Calculated properties

Calculations on a Cl atom (bonded to Ga, and to Hf of the surface; one of 2 alike) of intact adsorbed GaCl3 on hydroxylated (-111) face of monoclinic-phase HfO₂ bearing 2.3 terminal and 2.3 bridging OH groups per square nanometer (coverage 0.76 per nm²) with r2SCAN+rVV10 yield a length of the Cl–Ga bond of 2.21 Å, an interatomic distance of the Cl-Hf bond (adsorbate to substrate) of 2.77 Å and a height h above the top non-H atom of the adsorbate-free slab of 0.9 Å.
With r2SCAN+rVV10, we obtain for a Cl atom (in Cl3Ga; bonded to Ga; accepting an H bond from O; one of 6 alike) of reacted Ga2Cl6 (split into 2 × Cl3Ga (on O)) on hydroxylated α-Al₂O₃(0001) (15.3 bridging OH/nm²) (coverage 0.73 per nm²) (remark: other products may be lower) a length of the Cl–Ga bond of 2.17 Å, an acceptor···H separation in the H bond accepted from O–H of 2.16 Å and a height h above the top non-H atom of the adsorbate-free slab of 2.9 Å.